Relaxed structures from a DFT study of Ag on Zn's site next to Cl on S's site in ZnS (F-43m)

They can include metastable forms, forms that only their symmetry keeps from distorting, and reference structures, such as a clean host or a free molecule. Many lattices were held, and may come from another functional. Learned potentials proposed many of the starting structures, and made any amorphous part.

A supercell with the defect (1 Ag, 1 Cl, 107 S and 107 Zn atoms), relaxed in r2SCAN:
216
Lattice="0 16.1704 0 -16.1704 0 0 0 0 16.1704" pbc="T T T"
Zn -10.776 -0.001 0.001
Zn -13.462 2.708 -0.001
Zn -2.691 2.72 0.002
Zn -16.164 5.401 -0.001
Zn -2.695 8.081 0.001
Zn -5.403 10.767 0
Zn -8.096 13.469 -0.002
Zn -5.415 16.168 0.003
S -14.728 12.034 1.22
Cl -1.465 14.941 1.228
S -9.429 1.351 1.345
S -4.063 1.368 1.334
S -12.123 4.049 1.348
S -6.742 4.047 1.342
S -1.346 4.05 1.349
S -14.821 6.741 1.348
S -9.425 6.73 1.344
S -4.047 6.734 1.345
S -12.101 9.406 1.342
S -6.744 9.428 1.349
S -1.352 9.426 1.343
S -9.436 12.126 1.348
S -12.122 14.827 1.342
S -6.745 14.821 1.349
S -14.813 1.353 1.36
S -4.048 12.117 1.361
Zn -13.435 0.012 2.719
Zn -8.096 0.001 2.701
Zn -16.168 2.712 2.697
Zn -10.76 2.715 2.695
Zn -5.412 2.716 2.702
Zn -13.474 5.397 2.697
Zn -8.085 5.39 2.696
Zn -2.696 5.401 2.701
Zn -16.164 8.097 2.701
Zn -10.766 8.071 2.698
Zn -5.41 8.064 2.695
Zn -2.706 10.74 2.72
Zn -13.465 10.77 2.666
Zn -8.092 10.779 2.697
Zn -10.792 13.47 2.7
Zn -5.407 13.475 2.697
Zn -2.813 0.116 2.803
Ag -16.002 13.303 2.862
S -6.739 1.347 4.043
S -12.094 1.382 4.049
S -14.82 4.044 4.046
S -4.042 4.044 4.043
S -9.423 4.052 4.048
S -12.127 6.738 4.046
S -6.747 6.728 4.048
S -1.347 6.741 4.044
S -14.824 9.444 4.042
S -9.433 9.432 4.046
S -4.077 9.398 4.049
S -12.138 12.129 4.042
S -6.738 12.125 4.045
S -9.436 14.822 4.044
S -1.336 1.352 4.05
S -1.474 12.035 4.137
S -4.047 14.81 4.052
S -14.731 14.948 4.132
Zn -16.146 0.012 5.428
Zn -10.78 0.004 5.398
Zn -5.402 0 5.403
Zn -13.468 2.696 5.398
Zn -8.086 2.697 5.395
Zn -2.695 2.707 5.402
Zn -16.168 5.397 5.392
Zn -10.781 5.394 5.394
Zn -5.392 5.39 5.395
Zn -13.482 8.096 5.384
Zn -8.089 8.085 5.394
Zn -2.699 8.085 5.398
Zn -10.792 10.787 5.384
Zn -5.391 10.773 5.397
Zn -0.029 10.772 5.402
Zn -13.467 13.505 5.399
Zn -8.092 13.473 5.391
Zn -2.707 13.451 5.432
S -4.042 1.348 6.737
S -9.428 1.352 6.742
S -12.123 4.048 6.742
S -6.737 4.042 6.74
S -1.347 4.048 6.741
S -14.819 6.738 6.739
S -9.433 6.738 6.741
S -4.047 6.733 6.742
S -12.129 9.434 6.737
S -6.743 9.428 6.742
S -14.823 12.13 6.728
S -9.433 12.124 6.738
S -6.744 14.822 6.741
S -1.351 14.829 6.743
S -14.817 1.381 6.771
S -1.353 9.407 6.764
S -4.077 12.122 6.772
S -12.102 14.828 6.763
Zn -13.468 0.004 8.085
Zn -8.088 0.004 8.088
Zn -2.695 0 8.089
Zn -10.779 2.698 8.087
Zn -5.391 2.695 8.086
Zn -0.001 2.715 8.105
Zn -13.472 5.393 8.085
Zn -8.086 5.391 8.086
Zn -2.699 5.392 8.088
Zn -16.168 8.071 8.099
Zn -10.783 8.088 8.082
Zn -5.393 8.084 8.087
Zn -13.482 10.787 8.075
Zn -8.089 10.776 8.085
Zn -2.699 10.773 8.086
Zn -16.166 13.472 8.074
Zn -10.767 13.473 8.098
Zn -5.41 13.476 8.106
S -6.737 1.35 9.433
S -12.123 1.352 9.437
S -1.35 1.351 9.436
S -9.431 4.044 9.434
S -4.045 4.042 9.433
S -14.817 4.051 9.442
S -12.124 6.738 9.432
S -6.739 6.736 9.434
S -1.351 6.73 9.44
S -14.819 9.431 9.432
S -9.433 9.43 9.432
S -4.047 9.428 9.437
S -12.127 12.125 9.432
S -6.747 12.122 9.442
S -1.347 12.127 9.429
S -14.821 14.823 9.429
S -9.425 14.826 9.44
S -4.046 14.826 9.436
Zn -16.165 0.001 10.769
Zn -10.777 0.004 10.778
Zn -5.392 0.003 10.778
Zn -13.47 2.697 10.78
Zn -8.086 2.697 10.78
Zn -2.698 2.696 10.778
Zn -10.779 5.391 10.779
Zn -5.392 5.391 10.78
Zn 0.001 5.39 10.78
Zn -13.472 8.085 10.777
Zn -8.086 8.084 10.779
Zn -2.699 8.082 10.778
Zn -16.168 10.778 10.773
Zn -10.781 10.776 10.776
Zn -5.393 10.775 10.78
Zn -13.474 13.473 10.774
Zn -8.086 13.474 10.78
Zn -2.697 13.469 10.769
S -14.822 1.347 12.126
S -9.432 1.35 12.128
S -4.045 1.35 12.127
S -12.125 4.042 12.128
S -6.737 4.042 12.128
S -1.353 4.047 12.123
S -14.817 6.728 12.118
S -9.431 6.736 12.126
S -4.045 6.737 12.128
S -12.123 9.428 12.122
S -6.737 9.43 12.128
S -1.346 9.428 12.122
S -14.82 12.124 12.126
S -9.423 12.122 12.118
S -4.043 12.127 12.127
S -12.124 14.822 12.122
S -6.742 14.829 12.123
S -1.346 14.821 12.12
Zn -13.464 0 13.463
Zn -8.088 0.003 13.474
Zn -16.163 2.716 13.454
Zn -10.78 2.695 13.475
Zn -5.393 2.697 13.473
Zn -13.47 5.39 13.473
Zn -8.086 5.391 13.473
Zn -2.698 5.392 13.474
Zn -10.778 8.083 13.472
Zn -5.391 8.085 13.475
Zn 0 8.064 13.455
Zn -13.468 10.772 13.475
Zn -8.086 10.775 13.473
Zn -2.695 10.767 13.462
Zn -10.76 13.475 13.455
Zn -5.411 13.469 13.454
Zn 0 13.472 13.457
Zn -2.693 16.167 13.451
S -12.128 1.347 14.823
S -6.738 1.35 14.82
S -1.36 1.368 14.802
S -14.822 4.044 14.823
S -9.432 4.042 14.82
S -4.045 4.043 14.82
S -12.123 6.733 14.818
S -6.737 6.737 14.82
S -1.35 6.734 14.819
S -14.817 9.398 14.789
S -9.428 9.428 14.818
S -4.042 9.433 14.823
S -12.094 12.122 14.788
S -6.739 12.127 14.823
S -1.335 12.117 14.818
S -14.815 14.81 14.817
S -9.429 14.825 14.819
S -4.062 14.835 14.803
Zn -16.061 0.118 16.054
Zn -2.814 13.364 16.053
Zn -8.088 2.696 16.167
Zn -10.777 5.392 16.166
Zn -5.392 5.393 16.167
Zn -13.467 8.084 16.166
Zn -8.088 8.082 16.166
Zn -16.146 10.739 16.159
Zn -10.78 10.773 16.166
Zn -13.436 13.453 16.157

A supercell with the defect (1 Cl, 107 S and 108 Zn atoms, charge +1), relaxed in r2SCAN:
216
Lattice="0 16.1704 0 -16.1704 0 0 0 0 16.1704" pbc="T T T"
Zn -0.001 5.36 0.002
Zn -13.445 8.085 0.001
Zn -5.42 10.78 0.001
Zn -2.693 13.505 0
S -14.82 1.348 1.348
S -9.432 1.347 1.348
S -4.045 1.347 1.348
S -12.124 4.039 1.344
S -1.348 4.032 1.348
S -14.816 6.732 1.331
S -9.433 6.735 1.348
S -12.117 9.433 1.347
S -6.747 9.432 1.347
Cl -1.348 9.433 1.346
S -9.432 12.13 1.348
S -4.049 12.136 1.33
S -6.741 14.826 1.344
S -1.347 14.833 1.348
S -6.742 4.039 1.352
S -4.051 6.729 1.365
S -14.814 12.136 1.365
S -12.123 14.827 1.352
Zn -13.471 0.005 2.698
Zn -8.088 0.002 2.698
Zn -2.7 0.009 2.701
Zn -16.165 2.686 2.701
Zn -10.777 2.692 2.697
Zn -5.395 2.689 2.698
Zn -13.458 5.373 2.699
Zn -8.09 5.386 2.698
Zn -2.694 5.359 2.695
Zn -10.771 8.08 2.701
Zn -5.42 8.086 2.695
Zn -13.444 10.78 2.694
Zn -8.094 10.785 2.7
Zn -10.775 13.479 2.698
Zn -5.408 13.493 2.7
Zn -0.002 13.505 2.695
Zn -16.041 7.955 2.826
Zn -2.83 10.912 2.827
S -12.127 1.349 4.044
S -6.738 1.346 4.045
S -1.347 1.348 4.045
S -14.824 4.045 4.042
S -9.434 4.042 4.044
S -4.045 4.04 4.045
S -12.13 6.739 4.041
S -6.74 6.735 4.045
S -1.364 6.731 4.05
S -14.816 9.449 4.048
S -9.433 9.432 4.045
S -12.125 12.13 4.046
S -6.736 12.126 4.042
S -1.332 12.134 4.049
S -14.82 14.826 4.045
S -9.431 14.824 4.045
S -4.041 14.82 4.042
S -4.049 9.415 4.051
Zn -16.168 0.005 5.395
Zn -10.779 0.001 5.393
Zn -5.393 0 5.393
Zn -13.473 2.694 5.393
Zn -8.087 2.693 5.393
Zn -2.698 2.69 5.395
Zn -16.167 5.373 5.408
Zn -10.78 5.387 5.393
Zn -5.394 5.386 5.394
Zn -13.459 8.082 5.407
Zn -8.09 8.082 5.394
Zn -2.693 8.085 5.422
Zn -10.775 10.782 5.395
Zn -5.408 10.783 5.408
Zn -0.001 10.779 5.418
Zn -13.472 13.479 5.395
Zn -8.086 13.478 5.394
Zn -2.698 13.492 5.408
S -14.821 1.349 6.738
S -9.433 1.347 6.739
S -4.044 1.346 6.739
S -12.128 4.043 6.738
S -6.738 4.042 6.739
S -1.351 4.039 6.742
S -14.824 6.739 6.736
S -9.434 6.736 6.738
S -4.045 6.735 6.741
S -12.124 9.436 6.741
S -6.741 9.429 6.741
S -1.347 9.433 6.748
S -14.821 12.13 6.74
S -9.431 12.129 6.739
S -4.041 12.127 6.736
S -12.127 14.824 6.738
S -6.737 14.822 6.738
S -1.344 14.826 6.741
Zn -13.473 0.001 8.087
Zn -8.086 0.001 8.086
Zn -2.697 0.003 8.089
Zn -16.168 2.692 8.089
Zn -10.78 2.694 8.086
Zn -5.393 2.693 8.087
Zn -13.473 5.387 8.086
Zn -8.087 5.387 8.087
Zn -2.698 5.385 8.091
Zn -16.166 8.08 8.095
Zn -10.778 8.083 8.088
Zn -5.395 8.083 8.091
Zn -13.471 10.782 8.09
Zn -8.088 10.782 8.088
Zn -2.7 10.785 8.095
Zn -16.168 13.479 8.09
Zn -10.779 13.478 8.087
Zn -5.393 13.478 8.086
S -12.127 1.347 9.433
S -6.738 1.347 9.433
S -1.347 1.347 9.433
S -14.821 4.042 9.432
S -9.433 4.042 9.433
S -4.044 4.042 9.434
S -12.127 6.736 9.431
S -6.738 6.736 9.434
S -1.347 6.735 9.433
S -14.82 9.433 9.433
S -9.432 9.432 9.433
S -4.045 9.433 9.433
S -12.127 12.129 9.434
S -6.738 12.129 9.432
S -1.347 12.13 9.433
S -14.821 14.823 9.434
S -9.433 14.824 9.433
S -4.044 14.823 9.432
Zn -16.168 0.003 10.777
Zn -10.78 0.001 10.78
Zn -5.393 0.001 10.779
Zn -13.473 2.693 10.779
Zn -8.086 2.694 10.78
Zn -2.697 2.692 10.778
Zn -16.168 5.386 10.776
Zn -10.779 5.387 10.779
Zn -5.393 5.387 10.78
Zn -13.471 8.083 10.775
Zn -8.088 8.083 10.778
Zn -2.7 8.08 10.771
Zn -16.165 10.785 10.772
Zn -10.777 10.782 10.777
Zn -5.394 10.782 10.776
Zn -13.472 13.478 10.78
Zn -8.087 13.478 10.779
Zn -2.697 13.479 10.775
S -14.821 1.346 12.127
S -9.433 1.347 12.127
S -4.044 1.349 12.127
S -12.127 4.042 12.127
S -6.737 4.043 12.128
S -1.343 4.039 12.124
S -14.82 6.735 12.125
S -9.431 6.736 12.127
S -4.041 6.739 12.13
S -12.124 9.429 12.124
S -6.741 9.436 12.124
S -1.348 9.433 12.118
S -14.824 12.127 12.13
S -9.434 12.129 12.127
S -4.045 12.13 12.125
S -12.128 14.822 12.128
S -6.738 14.823 12.127
S -1.351 14.827 12.124
Zn -0.002 8.085 13.445
Zn -2.694 10.779 13.446
Zn -13.472 0.001 13.473
Zn -8.087 0.001 13.473
Zn -2.697 0.005 13.471
Zn -16.168 2.69 13.471
Zn -10.779 2.693 13.473
Zn -5.393 2.694 13.473
Zn -13.471 5.386 13.472
Zn -8.086 5.387 13.473
Zn -2.699 5.372 13.458
Zn -10.775 8.083 13.471
Zn -5.408 8.081 13.458
Zn -13.457 10.784 13.457
Zn -8.09 10.782 13.471
Zn -16.167 13.493 13.457
Zn -10.78 13.478 13.473
Zn -5.394 13.479 13.471
S -12.127 1.346 14.822
S -6.738 1.349 14.822
S -1.347 1.347 14.821
S -14.82 4.04 14.821
S -9.431 4.042 14.822
S -4.041 4.045 14.824
S -12.125 6.735 14.82
S -6.736 6.739 14.824
S -1.331 6.73 14.816
S -14.815 9.415 14.815
S -9.432 9.432 14.821
S -4.049 9.449 14.816
S -12.13 12.126 14.824
S -6.74 12.13 14.821
S -1.363 12.135 14.816
S -14.824 14.821 14.824
S -9.434 14.823 14.822
S -4.045 14.825 14.821
Zn -2.83 7.949 16.037
Zn -16.031 10.916 16.035
Zn -16.165 0.009 16.166
Zn -10.777 0.003 16.168
Zn -5.394 0.005 16.168
Zn -13.471 2.69 16.168
Zn -8.088 2.692 16.168
Zn -2.701 2.685 16.165
Zn -10.775 5.385 16.168
Zn -5.409 5.371 16.167
Zn -8.094 8.079 16.166
Zn -10.771 10.785 16.165
Zn -13.456 13.494 16.167
Zn -8.09 13.479 16.168
